DFT results

orthorhombic Au6 Cu1 Mg5 (space group Immm) was studied in r²SCAN, where its ratio of absorption cross-section to particle volume for a small sphere suspended in water at wavelengths of 400 to 700 nm equals 11 μm²/μm³ and its ratio of absorption cross-section to particle volume for a small sphere suspended in water at wavelengths of 700 to 1350 nm equals 2.3 μm²/μm³.